Simulation summary

wurtzite GaN (P63mc), Mo on Ga's site, charge +2, spin 1/2, about Cs symmetry, nucleus: Ga with 4 N at 1.93 to 2.03 Å, 3.26 Å from the atom with the most spin, mean of 2 alike; r²SCAN on HSE06 geometries; ⁶⁹Ga quadrupole coupling constant 25.2 MHz; Voronoi spin population of the atom 0.011 electrons
chlorine interstitial defect in a-In-Zn-O, In/Zn = 1/2, where at net charge -1 it sits as a chloride ion forming 2.33 Å, 2.51 Å and 2.66 Å Cl–Zn bonds, electron chemical potential at the CBM, referred to (1/2)Cl2; DD-PBE0 (remark: a learned potential made the glass; not checked against measurements; one site in one model; includes a lasting rearrangement of the glass); E_form, charge state -1 -1.23 eV